First-principles data

Rh on Zn's site in wurtzite ZnO (space group P63mc) was studied in DD-RSH-CAM, where its nearest-neighbor Rh-O distance (charge state 0) equals 2.11 Å and its Rh dopant offset from the lattice site at q = 0 equals 0.01 Å.